We ran RPBE on rescaled r²SCAN geometries on O trapped at a vacancy of Si in NiSi [Pnma] (remark: not checked against measurements) and found that its log10 of the vacancy-to-host-atom ratio at which half of the oxygen is trapped at 100 °C is -12.7, its log10 of the vacancy-to-host-atom ratio at which half of the oxygen is trapped at 400 °C is -7.1 and its log10 of the vacancy-to-host-atom ratio at which half of the oxygen is trapped at 800 °C is -4.5.